gas-phase ion-pair dissociation e⁻ + AsCl2(NCO) → AsCl(NCO)⁺ + Cl⁻ + e⁻ by B2GP-PLYP-D3(BJ)//ωB97X-D3(BJ) (remark: not checked against measurements) => thermochemical threshold energy at 0 K 7.93 eV
aqueous complexation of [Sb(OH)3] by H4SiO4 to produce [Sb(H3SiO4)(OH)2(H2O)], ligand, in any protonation state: silicate by ωB97M-V/SMD//B3LYP-D4 with 12 explicit outer waters (remark: not checked against measurements, and ωB97M-V/SMD's mean absolute error on binding constants is 1.8 log units) => log10 of the equilibrium constant at 25 °C -0.6, standard Gibbs energy of reaction at 25 °C 3.6 kJ/mol
Al3N4Y (Cm), C-for-Al substitution, ordered-alloy cell, site 2a, N coordination number 4, mean interatomic distance to these N atoms 1.96 Å by DD-RSH-CAM => distance from the C atom to its nearest neighbour, N (charge +1) 1.35 Å, displacement of the C atom from the lattice site (charge +1) 0.87 Å, distance from the C atom to its nearest neighbour, N (charge -1) 1.36 Å, displacement of the C atom from the lattice site (charge -1) 1.19 Å
(0001) surface of β-Si3N4 with 6.0 OH and 6.0 NH groups per square nanometre, bis(2,4-dimethylpentadienyl)ruthenium adsorbed, 1.50 nm² periodic slab model by r2SCAN+rVV10 (remark: the slab has a lower form) => change in the cell's dipole moment on adsorption (positive if its positive end points outward) 0.90 e Å, zero-point correction to the adsorption energy 0.04 eV, harmonic entropy of adsorption (250 °C, 1 bar) -188 J/(mol K)
the aqueous cleavage of the Si-Si bond of Si(OSiH3)3-SiH3 (a cluster model of silicon under its native oxide) by OH⁻, 3 further explicit waters, etchant at 1 mol/L, associative path by ωB97M-V/SMD//B3LYP-D4 (remark: this method missed its lab check; the change with temperature is unreliable) => Gibbs energy barrier at 80 °C (largest rise from the reactants or any minimum reached first) 54.3 kJ/mol, log10 of the Eyring rate per bond in s⁻¹ (80 °C, 1 mol/L of etchant) 4.8
the first transition state in the aqueous cleavage of the Si-O bond of Si(OH)2-O in the ring Si(OH)2O(SiH2O)3 (a cluster model of SiO2) by H3PO4, 3 further explicit waters, etchant at 1 mol/L, associative path; at this point: Si-O forms by B3LYP-D4/C-PCM => Si-O distance (bond to the leaving group) 1.663 Å, magnitude of the imaginary frequency 118 cm-1, Si-O distance (forming bond) 2.242 Å, angle between the forming bond and the bond to the leaving group 84 degrees
gaseous ZnMeI, name: iodo(methyl)zinc by CCSD(T)//ωB97X-D3(BJ) (remark: not checked against measurements) => adiabatic ionization energy 9.32 eV, adiabatic electron affinity 0.35 eV
substitutional chlorine impurity (Cl_O) in an amorphous oxide of In and Zn in the atomic ratio 1:3, fourfold oxygen site, bonds of 2.08, 2.11 and 2.35 Å to In and 2.15 Å to Zn before defect formation by DD-PBE0 (remark: a learned potential made the glass; not checked against measurements; one site in one model) => transition level below conduction band (+1/-1) -1.24 eV
HNEtMe adsorbed on bare TiN(100), non-dissociative adsorption, θ = 0.86 nm⁻² by r2SCAN+rVV10 => shortest bond from adsorbate N to surface Ti 2.36 Å, largest change in C-N bond length on adsorption 0.023 Å, largest change in C-H bond length on adsorption -0.014 Å
a single Ge adatom on Ru(0001) by transition-state theory on r2SCAN+rVV10 (remark: this method missed its lab check on barriers) => rate per path of hopping in the easiest direction (25 °C) 1.4e+08 s⁻¹, rate per path of hopping in the easiest direction (100 °C) 1e+09 s⁻¹, rate per path of hopping in the easiest direction (250 °C) 1e+10 s⁻¹, rate per path of hopping in the easiest direction (400 °C) 3.6e+10 s⁻¹
reaction Cu(hfac)(vtms)* → Cu(vtms)* + hfac* on Al-terminated θ-CuAl2(001) precovered with 21.9 Cu per nm², 1.83 nm² cell, hfac: hexafluoroacetylacetonate, vtms: vinyltrimethylsilane, SiC5H12 by optB88-vdW//rev-vdW-DF2 (remark: the same calculation in rev-vdW-DF2 missed its lab check on clean surfaces' barriers; the saddle has no imaginary mode on a rigid slab; the surface itself rearranges; counts from the reactant's rearranged layer; the layer is metastable) => energy of the transition state relative to the gas-phase reactant -2.27 eV
surface decomposition of CH3O* to HCHO* + H* on the Al termination of Al3Ta(110) by harmonic transition-state theory on r2SCAN+rVV10//rev-vdW-DF2 (remark: the same calculation in rev-vdW-DF2 missed its lab check on barriers) => log10 of the forward rate constant in s⁻¹ (200 °C) -7.2, log10 of the forward rate constant in s⁻¹ (300 °C) -3.9, log10 of the forward rate constant in s⁻¹ (400 °C) -1.5, log10 of the backward rate constant in s⁻¹ (300 °C, per site at unit coverages) 7.4